compound	symmetry	method	B<sub>0</sub> [GPa]
PtSeSr<sub>2</sub>	R-3m	DFT (PBEsol)	47
C<sub>4</sub>GaTa<sub>2</sub>Ti	P2/m	DFT (PBEsol)	274
Mo2NiSi2	P4/mbm	DFT (PBEsol)	236
Nowotny–Juza AsLiZn	-	DFT-LDA	66
Al<sub>2</sub>BaS<sub>4</sub>	I422	DFT (PBEsol)	37
LiAg2La3O6	C2/m	MACE-MPA-0 (machine-learned potential)	84
O<sub>2</sub>RbSb	C2/c	DFT (PBEsol)	26
AlLaNi<sub>3</sub>Zn	P2/m	DFT (PBEsol)	122
InNaP<sub>2</sub>S<sub>3</sub>Se<sub>3</sub>	P1	PET-OMat-S+D3(BJ) (machine-learned potential)	24
PdPbS4	C2/m	DFT-LDA	67
AuS2Cl	C2221	PET-OMat-S+D3(BJ) (machine-learned potential)	19
BaAgGa3	I-4m2	DFT (PBEsol)	57
Hg3ZnSeSTe2	Amm2	DFT (PBEsol)	50
Cu<sub>3</sub>Rh<sub>2</sub>	R-3m	HSE03	178
F<sub>2</sub>HTl	R-3m	DFT (PBEsol)	24
Ag<sub>2</sub>CdGeSeTe<sub>3</sub>	Cm	MACE-MPA-0 (machine-learned potential)	35